First-principles data

| formula | space group | functional | result | expt. |
|---|---|---|---|---|
| orthorhombic TaNbBC | No. 63 | PBEsol | ρ 10.96 g/cm^3; energy relative to competing phases 27 meV atom⁻¹; DOS at the Fermi level 0.38 per eV per atom | - |
| orthorhombic LiZn2GaS4 | No. 31 | r2SCAN+rVV10 | ρ 3.57 g/cm^3; energy relative to competing phases 3 meV atom⁻¹; cohesive energy 3.62 eV per atom | - |
| kotulskite (palladium monotelluride) | No. 194 | r2SCAN | ρ 8.94 g/cm^3; cohesive energy 3.54 eV per atom; DOS at the Fermi level 0.54 per eV per atom | density = 9.18 g/cm³ (kotulskite, nickeline type), cohesive energy = 626 kJ/mol, or 3.24 eV per atom (heats of formation) |
| monoclinic TbLu3Fe4Si8 | No. 6 | r2SCAN | ρ 7.49 g/cm^3; DOS at the Fermi level 0.329 per eV per atom | - |
| WS | P63/m | r2SCAN+D4 | ρ 8.56 g/cm^3; energy relative to competing phases 321 meV atom⁻¹; DOS at the Fermi level 0.49 per eV per atom | - |
| cubic Cs4AuI3 | No. 229 | r2SCAN+rVV10 | ρ 5.13 g/cm^3; energy relative to competing phases 17 meV atom⁻¹; cohesive energy 2.81 eV per atom | - |
| triclinic Ba6Mo5AsO24 | No. 2 | r2SCAN | ρ 4.88 g/cm^3; energy relative to competing phases 25 meV atom⁻¹; cohesive energy 5.72 eV per atom | - |
| Sr4Zr2TiO8Se2 | Pc | r2SCAN | ρ 5.22 g/cm^3; energy relative to competing phases 83 meV atom⁻¹; cohesive energy 6.21 eV per atom | - |
| LiBC | P-6m2 | r2SCAN+rVV10 | ρ 2.16 g/cm^3; energy relative to competing phases 19 meV atom⁻¹; cohesive energy 5.64 eV per atom; DOS at the Fermi level 0.04 per eV per atom | - |
| monoclinic Lu2Hf3S9 | No. 12 | r2SCAN+D4 | ρ 5.96 g/cm^3; energy relative to competing phases 19 meV atom⁻¹ | - |
| CsLi2ScO3 | Ama2 | r2SCAN | ρ 3.80 g/cm^3; energy relative to competing phases 97 meV atom⁻¹; cohesive energy 4.78 eV per atom | - |
| triclinic Mn10AlSi9N20 | No. 1 | r2SCAN | ρ 4.35 g/cm^3; energy relative to competing phases 25 meV atom⁻¹; cohesive energy 5.37 eV per atom; DOS at the Fermi level 0.17 per eV per atom | - |